{"formula": "the gas-phase dissociation Ru(C6H6)(cod) → Ru(cod) + C6H6", "case": "cod: 1,5-cyclooctadiene", "xc": "PBE0-D3(BJ)//ωB97X-D3(BJ)", "remark": "not checked against measurements", "BDE at 0 K [eV]": 2.39}